ωB97M-V//ωB97X-D3(BJ) predicts that the gas-phase ligand exchange AlH(CH3)2 + SiCl4 → AlH(CH3)Cl + SiCl3CH3 (remark: not checked against measurements) has a ΔH_r(T = 298 K) of -99.5 kJ mol⁻¹, a reaction free energy ΔG at 100 °C and 1 bar of -102.9 kJ mol⁻¹, a reaction free energy ΔG at 200 °C and 1 bar of -104.1 kJ mol⁻¹, a reaction free energy ΔG at 300 °C and 1 bar of -105.4 kJ mol⁻¹ and a reaction free energy ΔG at 400 °C and 1 bar of -106.7 kJ mol⁻¹.
r2SCAN-D4//ωB97X-D3(BJ) predicts that the gas-phase silylation ScBr3 + SiH2Cl2 → Sc(SiHCl2)Br2 + HBr (remark: not checked against measurements) has a ΔH_r(T = 298 K) of 154.2 kJ mol⁻¹.
CCSD(T)//PBE0-D3(BJ) gives the gas-phase reaction HfCl3(O2CH) → HfHCl3 + CO2 (remark: not checked against measurements) a 298 K reaction enthalpy of 185.2 kJ mol⁻¹.
ωB97M(2)//PBE0-D3(BJ) gives the gas-phase reaction SiH3(NHMe) → SiH4 + HN=CH2 (remark: not checked against measurements) a 298 K reaction enthalpy of 148.7 kJ mol⁻¹.
ωB97M-V//ωB97X-D3(BJ) predicts that the exchange reaction NbCl5(g) + AlI3(g) → NbCl4I(g) + AlClI2(g) (remark: not checked against measurements) has a ΔH_r(T = 298 K) of -1.6 kJ mol⁻¹, a reaction free energy ΔG at 100 °C and 1 bar of -9.1 kJ mol⁻¹, a reaction free energy ΔG at 200 °C and 1 bar of -11.2 kJ mol⁻¹, a reaction free energy ΔG at 300 °C and 1 bar of -13.4 kJ mol⁻¹ and a reaction free energy ΔG at 400 °C and 1 bar of -15.5 kJ mol⁻¹.
r2SCAN-D4//PBE0-D3(BJ) gives the gas-phase reaction Sn(tBu)(NMe2)3 → SnH(NMe2)3 + Me2C=CH2 (remark: not checked against measurements) a 298 K reaction enthalpy of 86.5 kJ mol⁻¹.
PBE0-D3(BJ) predicts that the gas-phase reaction IrH(PF3)4 → Ir(PF3)4 + H (remark: not checked against measurements) has a ΔH_r(T = 298 K) of 338.4 kJ mol⁻¹ and a molar reaction entropy at 298 K, 1 bar of 144 J/(mol K).
r2SCAN+rVV10//PBE0-D3(BJ) gives the gas-phase reaction Al(EtCp) → AlH + cyclo[C(CHCH3)CHCHCHCH] (remark: not checked against measurements) a ΔH_r(T = 298 K) of 300.9 kJ mol⁻¹.
r2SCAN-D4//ωB97X-D3(BJ) predicts that the gas-phase reaction Hf(CH3)2Cp2 + Si(OH)(OSiH3)3 → Hf(OSi(OSiH3)3)(CH3)Cp2 + CH4 (second reactant: a molecular model of a lone silanol; surface modeled: silica) (remark: not checked against measurements) has a ΔH_r(T = 298 K) of -209.9 kJ mol⁻¹.
r2SCAN-D4//ωB97X-D3(BJ) predicts that the gas-phase oxidative addition Ir(CH2CHCH2)(CO)3 + HCl → IrH(CH2CHCH2)Cl(CO)3 (remark: the same calculation in ωB97M-V missed its lab check on transition metals' reaction enthalpies; the path may end in a higher isomer of the product) has a ΔH_r(T = 298 K) of -18.2 kJ mol⁻¹.
r2SCAN-D4//PBE0-D3(BJ) gives the gas-phase reaction InMe2(O2CH) → InHMe2 + CO2 (remark: not checked against measurements) a 298 K reaction enthalpy of 115.4 kJ mol⁻¹.
r2SCAN-D4//ωB97X-D3(BJ) predicts that the gas-phase reaction SiCl3(CH2CH2CH3) + Si(OH)(OSiH3)3 → Si(OSiH3)3(OSiCl2(CH2CH2CH3)) + HCl (second reactant: a molecular model of a lone silanol; surface modeled: silica) (remark: not checked against measurements) has a ΔH_r(T = 298 K) of -40.9 kJ mol⁻¹.
PW6B95-D3(BJ)//ωB97X-D3(BJ) gives the gas-phase reaction Ru(C2H5)Cp(CO) + Si(OH)(OSiH3)3 → RuH(OSi(OSiH3)3)(C2H5)Cp(CO) (second reactant: a molecular model of a lone silanol; surface modeled: silica) (remark: not checked against measurements; a species has a lower, rearranged form) a ΔH_r(T = 298 K) of 21.1 kJ mol⁻¹.
ωB97M-V//ωB97X-D3(BJ) gives the gas-phase ligand exchange Pt(CH3)2(cod) + AlCl3 → Pt(CH3)(cod)Cl + Al(CH3)Cl2 (cod: 1,5-cyclooctadiene) (remark: not checked against measurements) a ΔH_r(T = 298 K) of 15.5 kJ mol⁻¹, a reaction free energy ΔG at 100 °C and 1 bar of 7.2 kJ mol⁻¹, a reaction free energy ΔG at 200 °C and 1 bar of 5.5 kJ mol⁻¹, a reaction free energy ΔG at 300 °C and 1 bar of 3.8 kJ mol⁻¹ and a reaction free energy ΔG at 400 °C and 1 bar of 2.2 kJ mol⁻¹.
PBE0-D3(BJ)//ωB97X-D3(BJ) predicts that the exchange reaction SiH3N(CH3)2(g) + BH3(g) → SiH4(g) + BH2N(CH3)2(g) (remark: not checked against measurements) has a ΔH_r(T = 298 K) of -128.3 kJ mol⁻¹.
PBE0-D3(BJ) gives the gas-phase reaction SiCl3(OiPr) → SiCl3(OH) + propene (remark: not checked against measurements) a 298 K reaction enthalpy of 76.6 kJ mol⁻¹ and a ΔS of reaction at T = 298 K and p = 1 bar of 184 J/(mol K).
RPBE//PBE0-D3(BJ) predicts that the gas-phase reaction Al(CH3CH(CH2)CH3)2(MeCp) → Al(CH3CH(CH2)CH3)(MeCp) + CH3CH(CH2)CH3 (remark: not checked against measurements) has a ΔH_r(T = 298 K) of 235.6 kJ mol⁻¹.
ωB97M-V//PBE0-D3(BJ) gives the gas-phase reaction GaBr3 + H2S → GaBr2(SH) + HBr (remark: not checked against measurements) a 298 K reaction enthalpy of 28.2 kJ mol⁻¹, a ΔG_r at 298 K and 1 bar of 26 kJ mol⁻¹, a ΔG_r at 500 K and 1 bar of 24 kJ mol⁻¹ and a ΔG_r at 700 K and 1 bar of 22 kJ mol⁻¹.
r2SCAN-D4//ωB97X-D3(BJ) predicts that the gas-phase addition pathway from MoO2I2 + HCl to MoO(OH)ClI2 (remark: not checked against measurements) has a ΔH_r(T = 298 K) of -0.6 kJ mol⁻¹.
ωB97M-V//ωB97X-D3(BJ) predicts that the gas-phase oxidative addition Pt(CH2CHCH2)2 + H2 → PtH2(CH2CHCH2)2 (remark: this method missed its lab check on transition metals' reaction enthalpies) has a ΔH_r(T = 298 K) of 35.4 kJ mol⁻¹, a reaction free energy ΔG at 100 °C and 1 bar of 79.7 kJ mol⁻¹, a reaction free energy ΔG at 200 °C and 1 bar of 91.9 kJ mol⁻¹, a reaction free energy ΔG at 300 °C and 1 bar of 104.3 kJ mol⁻¹ and a reaction free energy ΔG at 400 °C and 1 bar of 116.8 kJ mol⁻¹.
ωB97M-V//ωB97X-D3(BJ) gives the gas-phase abstraction Ir(EtCp)(cod) + OH → Ir(cyclo[CH2CH2CHCHCH2CHCHCH])(EtCp) + H2O (cod: 1,5-cyclooctadiene) (remark: this method missed its lab check on transition metals' reaction enthalpies) a ΔH_r(T = 298 K) of -105.6 kJ mol⁻¹, a reaction free energy ΔG at 100 °C and 1 bar of -111.3 kJ mol⁻¹, a reaction free energy ΔG at 200 °C and 1 bar of -113.2 kJ mol⁻¹, a reaction free energy ΔG at 300 °C and 1 bar of -115.1 kJ mol⁻¹ and a reaction free energy ΔG at 400 °C and 1 bar of -117.0 kJ mol⁻¹.
rev-vdW-DF2//PBE0-D3(BJ) gives the gas-phase reaction Hf(N(CH3)2)3Cp → HfH(N(CH3)2)2Cp + CH3NCH2 (remark: not checked against measurements) a ΔH_r(T = 298 K) of 173.0 kJ mol⁻¹.
PBE0-D3(BJ) predicts that the gas-phase reaction Mo(NEt2)6 → Mo(NHEt)(NEt2)5 + C2H4 (remark: not checked against measurements; a species has a lower, rearranged form) has a 298 K reaction enthalpy of 55.8 kJ mol⁻¹ and a ΔS of reaction at T = 298 K and p = 1 bar of 190 J/(mol K).
r2SCAN-D4//PBE0-D3(BJ) gives the gas-phase reaction Al(N(CH3)2)2Cl → Al(N(CH3)2)Cl + N(CH3)2 (remark: not checked against measurements) a ΔH_r(T = 298 K) of 347.3 kJ mol⁻¹.